Within SCAN, hafnium zirconate (P2_1/c) is found to have a magnetic moment of 0.00 μB/atom.